Simulation summary

HSE06 gives Ru at an interstitial site (Ru_i) in c-silicon (charge +1, spin 1/2, about D2d symmetry, nucleus: Si with 4 Si at 2.33 to 2.36 Å, 4.8 Å from the atom with the most spin, mean of 4 alike) an atomic spin population (Voronoi partitioning) of 0.000 electrons, a p-orbital spin population in the atom's PAW sphere of -0.002 electrons and a d-orbital spin population in the atom's PAW sphere of 0.001 electrons.
PBEsol on HSE06 geometries gives F on C's site in 3C-SiC (space group F-43m) (3C polytype, charge +2, spin 1/2, about C3v symmetry, nucleus: Si with 1 F at 1.82 Å and 3 C at 1.83 Å, 3.54 Å from the atom with the most spin) (remark: probably depends on the cell's size) an atomic spin population (Voronoi partitioning) of 0.033 electrons.